Computed values

compound  symmetry  system  method  remark  result
RuSi  Pm-3m  Sn on Si's site, rich limits set by the pure elements or spontaneous vacancies, ignoring other compounds  PBEsol on r2SCAN geometries  not checked against measurements  dissolution energy of Sn from bulk Sn (Ru-rich) 1.45 eV; dissolution energy of Sn from bulk Sn (Si-rich) 2.37 eV
orthorhombic MoN  Pnma  Fe in an interstitial position (Fe_{i})  optB86b-vdW on r2SCAN geometries  not checked against measurements; the perfect host can distort, which makes this less sure  heat of solution of Fe from bulk iron 3.27 eV
NiSi2  Fm-3m  Rh on Ni's site, rich limits set by the pure elements or spontaneous vacancies, ignoring other compounds  PBEsol on r2SCAN geometries  not checked against measurements  dissolution energy of Rh from bulk Rh (Ni-rich) -0.56 eV; dissolution energy of Rh from bulk Rh (Si-rich) -1.92 eV
cubic Ag  Fm-3m  bound vacancy–carbon pair, C coordination: 6 Ag, vacancy E_f included, reference state: C (diamond)  DFT-r2SCAN  not checked against measurements; a site further from the vacancy may bind it more  energy of solution ΔE_sol (ZPE not included) 4.86 eV
hexagonal Si3Ti5  P63/mcm  C in an interstitial position (C_{i}), ground-state site, C–Ti coordination number 6, carbon uptake from CH4 with H2 evolution  RPBE on rescaled r2SCAN geometries  not checked against measurements  energy of solution ΔE_sol (ZPE not included) -0.36 eV; solution energy including r2SCAN zero-point energy -0.91 eV
hexagonal AlCTa2  P63/mmc  Si in an interstitial position (Si_{i})  optB86b-vdW on r2SCAN geometries  not checked against measurements  heat of solution of Si from bulk silicon 1.79 eV
hexagonal MoP  P-6m2  F in an interstitial position (F_{i}), energetically preferred site, F with 3 Mo and 6 P neighbors, referenced to F2 gas  DFT-r2SCAN  not checked against measurements  energy of solution ΔE_sol (ZPE not included) 0.58 eV; ZPE-corrected solution energy 0.63 eV
Ti  P63/mmc  Ar trapped at a vacancy, Ar next to 12 Ti, including the vacancy's formation, Ar taken from Ar gas  DFT-r2SCAN  not checked against measurements  energy of solution ΔE_sol (ZPE not included) 5.89 eV; ZPE-corrected solution energy 5.91 eV
cubic Nb  Im-3m  B in an interstitial position (B_{i}), minimum-energy position, 6 Nb around B, α-B (rhombohedral) as the B source  DFT-r2SCAN  this method missed its lab check on heats of solution  energy of solution ΔE_sol (ZPE not included) -0.07 eV
silicon interstitial in amorphous Ru50Zr50  -  largest interstitial voids as initial sites, relaxed, arithmetic mean over sites  PBEsol on r2SCAN geometries  not checked against measurements; a learned potential made the glass  insertion energy relative to bulk Si -1.38 eV
WN  Pm-3m  Zr on W's site, rich limits set by the pure elements or spontaneous vacancies, ignoring other compounds  PBEsol on r2SCAN geometries  not checked against measurements  dissolution energy of Zr from bulk Zr (W-rich) -0.71 eV; dissolution energy of Zr from bulk Zr (N-rich) -1.80 eV
gold interstitial in amorphous InGaZnO4  -  charge state +3, EF at midgap, averaged over the lowest-energy site of each cell  HSE06 on r2SCAN geometries  not checked against measurements; a learned potential made the glass  solution energy referenced to the isolated Au atom -1.87 eV
cubic AlOs  Pm-3m  Co-for-Al substitution (Co_{Al}), Δμi ≤ 0 and vacancy E_f ≥ 0 as the only bounds on the rich limits, no limits from other compounds  PBEsol on r2SCAN geometries  not checked against measurements  dissolution energy of Co from bulk Co (Os-rich) 0.88 eV; dissolution energy of Co from bulk Co (Al-rich) 1.58 eV
cubic CoSi2  Fm-3m  Bi-for-Si substitution (Bi_{Si})  RPBE on r2SCAN geometries  not checked against measurements  solution energy of Bi relative to bulk Bi and bulk Si 3.24 eV
cubic Al2Pt  Fm-3m  Re-for-Pt substitution (Re_{Pt}), Δμi ≤ 0 and vacancy E_f ≥ 0 as the only bounds on the rich limits, no limits from other compounds  DFT-r2SCAN  not checked against measurements  dissolution energy of Re from bulk Re (Pt-rich) 3.70 eV; dissolution energy of Re from bulk Re (Al-rich) 0.80 eV
tetragonal Al3Ru2  I4/mmm  Hf-for-Ru substitution (Hf_{Ru}), Δμi ≤ 0 and vacancy E_f ≥ 0 as the only bounds on the rich limits, no limits from other compounds  RPBE on r2SCAN geometries  not checked against measurements  dissolution energy of Hf from bulk Hf (Ru-rich) 1.40 eV; dissolution energy of Hf from bulk Hf (Al-rich) -0.29 eV
silicon interstitial in amorphous Mo2C  -  largest interstitial voids as initial sites, relaxed, arithmetic mean over sites  PBEsol on r2SCAN geometries  not checked against measurements; a learned potential made the glass  insertion energy relative to bulk Si 0.20 eV
tetragonal Al3Ti  I4/mmm  P bound to the Al vacancy, energetically preferred Al site, P adjacent to 4 Ti and 8 Al, includes forming the vacancy, phosphorus uptake from PH3 giving off H2, removed atom going to pure aluminum  RPBE on rescaled r2SCAN geometries  not checked against measurements  energy of solution ΔE_sol (ZPE not included) -0.26 eV; solution energy including r2SCAN zero-point energy -0.44 eV
TaSi2  P6222  Nb on Ta's site, rich limits set by the pure elements or spontaneous vacancies, ignoring other compounds  DFT-r2SCAN  not checked against measurements  dissolution energy of Nb from bulk Nb (Ta-rich) -0.24 eV; dissolution energy of Nb from bulk Nb (Si-rich) -1.62 eV
an extra Ti atom in porous organosilicate glass (SiCOH) with two methyl groups to three Si  -  charge +2, Fermi level at mid-gap, mean over cells' lowest sites  DD-PBE0 on r2SCAN geometries  not checked against measurements; the glass is a bond-switching model  solution energy referenced to the isolated Ti atom -3.95 eV
hexagonal CW  P-6m2  Au-for-C substitution (Au_{C}), Δμi ≤ 0 and vacancy E_f ≥ 0 as the only bounds on the rich limits, no limits from other compounds  RPBE on r2SCAN geometries  not checked against measurements  dissolution energy of Au from bulk Au (W-rich) 9.20 eV; dissolution energy of Au from bulk Au (C-rich) 9.61 eV
cubic CNb  Fm-3m  F bound to the Nb vacancy, F in a Nb vacancy surrounded by 5 Nb and 7 C, C host atoms displaced from ideal sites, vacancy creation included, F supplied from F2 gas, removed Nb to pure Nb  DFT-r2SCAN  not checked against measurements; the defect's cell may have distorted, which slightly raises its energy  energy of solution ΔE_sol (ZPE not included) 2.25 eV; ZPE-corrected solution energy 2.27 eV
extra Ag atom in amorphous fluorosilicate glass (SiOF) with 7% F  -  charge state -1, EF at midgap, averaged over the lowest-energy site of each cell  PBEsol on r2SCAN geometries  not checked against measurements; the glass is a bond-switching model  insertion energy relative to bulk Ag 4.63 eV; solution energy referenced to the isolated Ag atom 1.54 eV
TaN  P-62m  Co on Ta's site, the lowest of the inequivalent sites, rich limits set by the pure elements or spontaneous vacancies, ignoring other compounds  DFT-r2SCAN  not checked against measurements; may not be converged with the cell's size  dissolution energy of Co from bulk Co (Ta-rich) 2.99 eV; dissolution energy of Co from bulk Co (N-rich) 0.29 eV
CoSi  P213  Br trapped at a vacancy of Si, Br next to 7 Co and 6 Si, including the vacancy's formation, Br taken from Br2 gas, removed Si referred to the pure element  DFT-r2SCAN  not checked against measurements  energy of solution ΔE_sol (ZPE not included) 5.65 eV; ZPE-corrected solution energy 5.67 eV
tetragonal Si2W  I4/mmm  Cd-for-Si substitution (Cd_{Si})  RPBE on r2SCAN geometries  not checked against measurements; may not be converged with the cell's size  solution energy of Cd relative to bulk Cd and bulk Si 2.67 eV
tetragonal IrO2  P42/mnm  Mn-for-O substitution (Mn_{O}), Δμi ≤ 0 and vacancy E_f ≥ 0 as the only bounds on the rich limits, no limits from other compounds  DFT-r2SCAN  not checked against measurements  dissolution energy of Mn from bulk Mn (Ir-rich) 2.30 eV; dissolution energy of Mn from bulk Mn (O-rich) 3.73 eV
vitreous As2Se3  -  one HF molecule, most stable site in a single supercell, center 2.72 Å from the nearest unperturbed host atom, shortest guest–host distance d(H–Se) = 2.17 Å  rev-vdW-DF2 on r2SCAN+rVV10 geometries  not checked against measurements; a learned potential made the glass  ΔE_sol (free gas → dissolved state, negative if exothermic) -0.45 eV
cubic CTi  Fm-3m  Nb-for-Ti substitution (Nb_{Ti})  RPBE on r2SCAN geometries  not checked against measurements  solution energy of Nb relative to bulk Nb and bulk Ti 0.16 eV
trigonal NV2  P-31m  Fe in an interstitial position (Fe_{i})  RPBE on r2SCAN geometries  not checked against measurements  heat of solution of Fe from bulk iron 3.35 eV
hexagonal B2Zr  P6/mmm  Au-for-B substitution (Au_{B}), Δμi ≤ 0 and vacancy E_f ≥ 0 as the only bounds on the rich limits, no limits from other compounds  RPBE on r2SCAN geometries  not checked against measurements; may not be converged with the cell's size  dissolution energy of Au from bulk Au (Zr-rich) 3.30 eV; dissolution energy of Au from bulk Au (B-rich) 4.79 eV
tetragonal Al3Nb  I4/mmm  Hf-for-Nb substitution (Hf_{Nb}), Δμi ≤ 0 and vacancy E_f ≥ 0 as the only bounds on the rich limits, no limits from other compounds  optB86b-vdW on r2SCAN geometries  not checked against measurements  dissolution energy of Hf from bulk Hf (Nb-rich) 0.27 eV; dissolution energy of Hf from bulk Hf (Al-rich) -1.41 eV